Calculated properties

r2SCAN+SOC gives Mo<sub>2</sub>WTaC<sub>4</sub> in #156 a near-Fermi-level density of states (DOS, window half-width ≈ 0.2 eV) of 0.313 states/eV per atom.

BEEF-vdW gives InGeSb2 in R-3m a near-Fermi-level density of states (DOS, window half-width ≈ 0.2 eV) of 0.568 states/eV per atom and a Fermi velocity averaged over the Fermi surface of 9.190 10⁵ m/s.

HSE predicts that YAuC2 in Amm2 (on the lattice of YRhC2) has a near-Fermi-level density of states (DOS, window half-width ≈ 0.2 eV) of 0.183 states/eV per atom and a Fermi velocity averaged over the Fermi surface of 6.372 10⁵ m/s.

r²SCAN gives Cd2Ge in Fm-3m a near-Fermi-level density of states (DOS, window half-width ≈ 0.2 eV) of 0.212 states/eV per atom and a Fermi velocity averaged over the Fermi surface of 9.501 10⁵ m/s.